First-principles data

Ru2CoAl2 in I4/mmm | DFT-r2SCAN | ΔE_f -0.33 eV/atom
Zn2Ge2P3As in C2 | DFT-HSE06 | ΔE_f -0.26 eV/atom
Zn3AuMg2 in R-3m | r²SCAN+SOC | ΔE_f -0.30 eV/atom
SrS2O in Aea2 | DFT (LDA) (remark: doubtful: it includes the strain energy of another functional's geometry) | ΔE_f -1.27 eV/atom
Ti4W in P21/m | PET-MAD-S 1.6 (machine-learned potential) | ΔE_f 0.05 eV/atom
Co2Pt in I4/mmm | DFT-r2SCAN | ΔE_f -0.08 eV/atom
Rb4O8ICl3 in Imm2 | DFT-r2SCAN | ΔE_f -0.84 eV/atom
hexagonal NbSi2 | SevenNet-0 (machine-learned potential) | ΔE_f -0.56 eV/atom; vs experiment: formation enthalpy = -138.1 kJ/mol (hexagonal, 298 K)